Simulation summary

r2SCAN+rVV10 run on BaF2 (111) surface, reaction Ba* + 2 F* + TMEDA(g) → Ba vacancy + BaF2(TMEDA)(g) (TMEDA = tetramethylethylenediamine) at a top Ba atom (originally bonded to 7 F), A = 1.48 nm² per surface cell (remark: not checked against measurements) finished: overall reaction energy, normalised to the number of atoms removed = 4.73 eV
r2SCAN+rVV10 run on NiCl2(10-14) with one added NiCl2 unit, reaction Ni* + 2 Cl* + HI(g) → NiClI(g) + HCl(g) at the added Ni atom (originally bonded to 4 Cl), 1.44 nm² cell (remark: this method missed its lab check on which materials etch) finished: overall reaction energy, normalised to the number of atoms removed = 1.23 eV
RPBE//r2SCAN+rVV10 run on fluorine-terminated m-ZrO2(-111) with a F surface density of 18.0 nm⁻², reaction Zr* + 4 F* + 4 HNMe2(g) → Zr vacancy + Zr(NMe2)4(g) + 4 HF(g) at a top Zr atom (originally bonded to 6 F; already out on the surface, 6.4 Å from its lattice site), 1.33 nm² cell of a rebuilt version of the surface (remark: r2SCAN+rVV10 missed its lab check on which materials etch; the surface has many rebuilt forms, and lower ones may exist; the surface is metastable, as it has a lower form) finished: overall reaction energy, normalised to the number of atoms removed = 6.24 eV
r2SCAN+rVV10 run on SnF4(s) (I4/mmm), etch reaction SnF4(s) + 3 HI(g) → SnFI3(g) + 3 HF(g) finished: overall reaction energy, normalised to the number of atoms removed = 0.16 eV
r2SCAN+rVV10 run on amorphous HfOF2, reaction Hf* + 4 F* + 4 HBr(g) → Hf vacancy + HfBr4(g) + 4 HF(g) at a top Hf atom (originally bonded to 6 F), 1.39 nm² cell (remark: this method missed its lab check on which materials etch; one site of one small amorphous model) finished: overall reaction energy, normalised to the number of atoms removed = 3.71 eV
ωB97M-V//r2SCAN+rVV10 run on GaF3 (01-12) facet at its site of sixfold coordination, reaction Ga* + 3 F* + 2 Zn(C2H5)2(g) → Ga vacancy + GaF(C2H5)2(g) + 2 ZnF(C2H5)(g) at a top Ga atom (originally bonded to 6 F), A = 2.01 nm² per surface cell (remark: r2SCAN+rVV10 missed its lab check on which materials etch) finished: overall reaction energy, normalised to the number of atoms removed = 3.49 eV
r2SCAN+rVV10 run on LiF(100), reaction Li* + F* + Htfac(g) → Li vacancy + Li(tfac)(g) + HF(g) (tfac = trifluoroacetylacetonate) at a top Li atom (originally bonded to 5 F), 1.18 nm² cell (remark: this method missed its lab check on which materials etch) finished: overall reaction energy, normalised to the number of atoms removed = 3.31 eV
r2SCAN+rVV10 run on β-ZrF4(100) with one additional formula unit of ZrF4, reaction Zr* + 4 F* + SiH4(g) → ZrHF3(g) + SiH3F(g) at the added Zr atom (originally bonded to 6 F), A = 1.54 nm² per surface cell (remark: this method missed its lab check on which materials etch) finished: overall reaction energy, normalised to the number of atoms removed = 3.13 eV
rev-vdW-DF2//r2SCAN+rVV10 run on CuCl2 (001) surface, reaction Cu* + 2 Cl* + HNMe2(g) → Cu vacancy + CuCl(NMe2)(g) + HCl(g) at a top Cu atom (originally bonded to 4 Cl), A = 1.67 nm² per surface cell (remark: r2SCAN+rVV10 missed its lab check on which materials etch; a lower magnetic state may exist; its electronic state is in doubt) finished: overall reaction energy, normalised to the number of atoms removed = 2.76 eV
r2SCAN+rVV10 run on ScF3 (100) facet at its site of sixfold coordination, reaction Sc* + 3 F* + TMEDA(g) → Sc vacancy + ScF3(TMEDA)(g) (TMEDA = tetramethylethylenediamine) at a top Sc atom (originally bonded to 6 F), A = 1.62 nm² per surface cell (remark: not checked against measurements; includes a rearrangement of the surface; the vacancy's form may be peculiar to r2SCAN+rVV10) finished: overall reaction energy, normalised to the number of atoms removed = 2.17 eV
RPBE//r2SCAN+rVV10 run on MgF2(s) (P42/mnm), etch reaction MgF2(s) + Hdmae(g) → MgF(dmae)(g) + HF(g) (dmae = 2-dimethylaminoethoxide) (remark: only r2SCAN+rVV10 has a lab check's verdict) finished: overall reaction energy, normalised to the number of atoms removed = 3.06 eV
HSE06-D3(BJ)//r2SCAN+rVV10 run on α-AlF3(11-20), reaction Al* + 3 F* + 3 Ga(NMe2)3(g) → Al vacancy + Al(NMe2)3(g) + 3 GaF(NMe2)2(g) at a top Al atom (originally bonded to 5 F), 1.39 nm² cell (remark: r2SCAN+rVV10 missed its lab check on which materials etch) finished: overall reaction energy, normalised to the number of atoms removed = 4.84 eV
ωB97M-V//r2SCAN+rVV10 run on LaCl3 (10-10) surface, reaction La* + 3 Cl* + 3 Htfac(g) → La vacancy + La(tfac)3(g) + 3 HCl(g) (tfac = trifluoroacetylacetonate) at a top La atom (originally bonded to 8 Cl), A = 1.96 nm² per surface cell (remark: r2SCAN+rVV10 missed its lab check on which materials etch) finished: overall reaction energy, normalised to the number of atoms removed = 4.07 eV
HSE06-D3(BJ)//r2SCAN+rVV10 run on CaF2(s) (Fm-3m), etch reaction CaF2(s) + CO(g) → CaF2(CO)(g) (remark: only r2SCAN+rVV10 has a lab check's verdict) finished: overall reaction energy, normalised to the number of atoms removed = 4.23 eV
ωB97M-V//r2SCAN+rVV10 run on F-terminated bixbyite In2O3(111) (3.4 F nm⁻²), reaction In* + 3 F* + H2O(g) → In vacancy + InF2(OH)(g) + HF(g) at a top In atom (originally bonded to 3 O and 3 F), A = 1.78 nm² per surface cell (remark: r2SCAN+rVV10 missed its lab check on which materials etch) finished: overall reaction energy, normalised to the number of atoms removed = 6.91 eV
r2SCAN+rVV10 run on CuCl(s) (F-43m), etch reaction CuCl(s) + 2 N2H4(g) → CuCl(N2H4)2(g) finished: overall reaction energy, normalised to the number of atoms removed = -0.06 eV